DFT results

V2KRb2CsO7 [C2/m]
functional: r²SCAN
number of 5p electrons per cesium atom in filled states: 5.9
occupied Cs 5p band center relative to the valence band maximum: -6.40 eV
number of 4p electrons per rubidium atom in filled states: 6.0
occupied Rb 4p band center relative to the valence band maximum: -9.09 eV
number of 3p electrons per potassium atom in filled states: 6.0
occupied K 3p band center relative to the valence band maximum: -11.81 eV

Ga3BN4 [Cm]
functional: r²SCAN
number of 4s electrons per gallium atom in filled states: 0.7
occupied Ga 4s band center relative to the valence band maximum: -7.09 eV
number of 4p electrons per gallium atom in filled states: 0.9
occupied Ga 4p band center relative to the valence band maximum: -3.61 eV
number of 2p electrons per boron atom in filled states: 1.3
occupied B 2p band center relative to the valence band maximum: -4.43 eV

SrCmIO6 [P-31c]
functional: r²SCAN
Cm 6d orbital occupancy per atom: 1.1
ε_6d − E_VBM (Cm, occupied states): -3.51 eV
Cm 5f orbital occupancy per atom: 7.1
ε_5f − E_VBM (Cm, occupied states): -1.11 eV
number of 5p electrons per iodine atom in filled states: 1.4
occupied I 5p band center relative to the valence band maximum: -6.68 eV

In2TlNaI4 [P2/m]
functional: r²SCAN+rVV10
number of 5p electrons per iodine atom in filled states: 5.3
occupied I 5p band center relative to the valence band maximum: -2.72 eV